Calculated properties

Compound & Space group & Case & Method & Remark & Lowest principal value of the elastic dipole difference, saddle point minus orientation-averaged ground state (positive = expansive) [eV] & ΔP_2 (ΔP_1 ≤ ΔP_2 ≤ ΔP_3), principal values of the saddle-point elastic dipole minus the orientation-averaged ground-state dipole, positive = expansive [eV] & Largest eigenvalue of ΔP_ij = P_ij(saddle) − ⟨P_ij(ground state)⟩ averaged over orientations (positive for lattice expansion) [eV] \\
\hline
hafnium zirconium oxide HfZrO4 & Pc & platinum diffusing interstitially, an ordered alloy, path: the lowest for long-range travel along one line, charge +2 & HSE06 & a rival form or path lies close; not checked against measurements & -14.3 & 5.8 & 26.5 \\
α-GaN & - & vacancy-mediated phosphorus diffusion on the nitrogen sublattice, path: the lowest for long-range travel, charge +1 & r²SCAN & a rival form or path lies close; a doubtful electronic state; not checked against measurements & -3.6 & -0.1 & 13.6 \\
cubic CdTe & - & hydrogen diffusing interstitially, path: the lowest for long-range travel, charge +1 & r²SCAN & not checked against measurements & -6.2 & -1.4 & -1.0 \\
C54 TiSi2 & - & nitrogen diffusing interstitially, path: the lowest for long-range travel along one line & RPBE & a rival form or path lies close; not checked against measurements & -6.2 & -0.2 & 4.9 \\
cubic Sc2O3 & - & boron diffusing interstitially, path: the lowest for long-range travel, charge +3 & r²SCAN & a rival form or path lies close; not checked against measurements & -11.3 & 1.4 & 1.9 \\
bcc Mo & - & vacancy-mediated tantalum diffusion on the molybdenum sublattice, path: the lowest for long-range travel & PBEsol & a rival form or path lies close; this method missed its lab check & -4.6 & 2.0 & 2.7 \\
wurtzite ZnO & P63mc & Cr migration by the interstitial mechanism, path: the lowest for long-range travel within one plane, charge +3 & r²SCAN & the supercell may bias an open shell's anisotropy; not checked against measurements & 2.6 & 7.3 & 9.4 \\
fcc Cu & - & vacancy-mediated indium diffusion on the copper sublattice, path: the lowest for long-range travel & RPBE & the same calculation in PBEsol missed its lab check & -1.0 & 0.5 & 5.3 \\
theta-TaN & P-6m2 & Ti migration by the vacancy mechanism, path: the lowest for long-range travel within one plane, on Ta's site, paired with a vacancy of Ta & RPBE & not checked against measurements & 0.1 & 2.0 & 16.1 \\
δ-TiN & - & vacancy-mediated copper diffusion on the titanium sublattice, path: the lowest for long-range travel & r²SCAN & a rival form or path lies close; not checked against measurements & 3.5 & 11.6 & 21.7 \\
β-Ga2O3 & C2/m & F migration by the vacancy mechanism, path: the lowest for long-range travel along one line, on O's site, paired with a vacancy of O, charge +1 & r²SCAN & a rival form or path lies close; not checked against measurements & -4.6 & 5.9 & 18.6 \\
hcp Ru & - & vacancy-mediated silver diffusion on the ruthenium sublattice, path: the lowest for long-range travel & r²SCAN & a rival form or path lies close; the same calculation in PBEsol missed its lab check & -0.1 & 2.6 & 14.4 \\
body-centered cubic W & - & oxygen diffusing interstitially, path: the lowest for long-range travel & r²SCAN & the same calculation in PBEsol missed its lab check & -10.0 & -2.6 & 9.2 \\
α-Al2O3 & R-3c & potassium diffusing interstitially, path: the lowest for long-range travel within one plane, charge +1 & PBEsol & a rival form or path lies close; not checked against measurements & -12.2 & -5.8 & 9.1 \\
β-Si3N4 & - & gold diffusing interstitially, path: the lowest for long-range travel along one line, charge -1 & HSE06 & not checked against measurements & -1.5 & 0.1 & 0.1 \\
Ta & Im-3m & oxygen diffusing interstitially, path: the lowest for long-range travel & r²SCAN & the same calculation in PBEsol missed its lab check & 2.1 & 4.8 & 4.8 \\
o-HfO2 & Pca21 & copper diffusing interstitially, path: the lowest for long-range travel along one line, charge +2 & r²SCAN & the supercell may bias an open shell's anisotropy; not checked against measurements & -6.4 & 0.5 & 15.2 \\
diamond cubic Si & - & hydrogen diffusing interstitially, path: the lowest for long-range travel, charge +1 & PBEsol & the same calculation in r2SCAN missed its lab check & -4.0 & -3.8 & -2.0 \\
cubic GaAs & - & manganese diffusing interstitially, path: the lowest for long-range travel, charge +2 & HSE06 & the same calculation in r2SCAN missed its lab check & -0.4 & 2.6 & 2.6 \\
tetragonal GeO2 & - & silicon diffusing interstitially, path: the lowest for long-range travel along one line, charge +4 & HSE06 & not checked against measurements & -1.2 & -1.2 & 0.0 \\
3C-SiC & F-43m & Ti migration by the interstitial mechanism, path: the lowest for long-range travel, charge +4 & HSE06 & not checked against measurements & -16.3 & 9.2 & 9.2 \\
wurtzite BeO & P63mc & arsenic diffusing interstitially, path: the lowest for long-range travel, charge -1 & PBEsol & a rival form or path lies close; not checked against measurements & -11.7 & 0.7 & 14.6 \\
wurtzite AlN & - & magnesium diffusing interstitially, path: the lowest for long-range travel within one plane, charge +2 & r²SCAN & a rival form or path lies close; not checked against measurements & -1.0 & 1.0 & 5.5 \\
InGaZnO4 & P2/m & Co migration by the interstitial mechanism, with its cations ordered, path: the lowest for long-range travel along one line, charge +2 & r²SCAN & a rival form or path lies close; the supercell may bias an open shell's anisotropy; not checked against measurements & -5.2 & -0.7 & 4.8 \\
bixbyite Y2O3 & - & germanium diffusing interstitially, path: the lowest for long-range travel, charge +4 & PBEsol & not checked against measurements & -15.3 & -5.5 & 4.4 \\
rutile SnO2 & P42/mnm & indium diffusing interstitially, path: the lowest for long-range travel along one line, charge +3 & r²SCAN & a rival form or path lies close; not checked against measurements & -0.9 & 0.6 & 0.6 \\
zinc-blende SiGe & F-43m & magnesium diffusing interstitially, an ordered alloy, path: the lowest for long-range travel, charge +2 & PBEsol & not checked against measurements & -1.5 & 4.5 & 4.5 \\
α-quartz SiO2 & - & copper diffusing interstitially, path: the lowest for long-range travel along one line, charge +1 & r²SCAN & not checked against measurements & -1.4 & 0.2 & 1.9 \\
anatase TiO2 & I41/amd & Cu migration by the interstitial mechanism, path: the lowest for long-range travel, charge +2 & PBEsol & the supercell may bias an open shell's anisotropy; not checked against measurements & -5.0 & 1.0 & 6.5 \\
ZB InP & - & vacancy-mediated aluminum diffusion on the indium sublattice, path: the lowest for long-range travel, charge -3 & r²SCAN & this method missed its lab check & -5.0 & -3.2 & 3.8 \\
Rh & Fm-3m & Cu migration by the vacancy mechanism, path: the lowest for long-range travel, on Rh's site, paired with a vacancy of Rh & r²SCAN & a rival form or path lies close; the same calculation in PBEsol missed its lab check & -0.6 & 0.8 & 10.7 \\
diamond-cubic Ge & Fd-3m & gallium diffusing interstitially, path: the lowest for long-range travel, charge +1 & HSE06 & the same calculation in r2SCAN missed its lab check & -6.4 & 6.2 & 6.2 \\